| Compound | Symmetry | System | Functional | Result |
|---|---|---|---|---|
| ZnSn3O4 | - | sheet | PBEsol | cell parameter a 3.843 angstrom; average distance from each atom to its closest neighbor 2.147 angstrom; separation of the outermost nuclei along the surface normal 6.769 angstrom; avg. distance from Zn to its 4 NNs 1.999 angstrom |
| Ba$_{6}$NO$_{3}$F$_{2}$ | C2/m | - | r²SCAN | cell parameter a 6.823 angstrom; cell length b 11.85 angstrom; lattice parameter c 6.854 angstrom |
| Mg3S2Se | Immm | As substituting for S, 1 in 18 | r²SCAN | cell parameter a 3.754 angstrom; cell length b 5.319 angstrom; lattice parameter c 11.24 angstrom; average distance from the dopant site to its 6 nearest neighbors 2.697 angstrom; relative variation of the volume per atom 0.786 % |
| ordered InTe$_{0.5}$Se$_{0.5}$ | R$\bar{3}$m | - | r²SCAN | cell parameter a 4.293 angstrom; lattice parameter c 20.82 angstrom |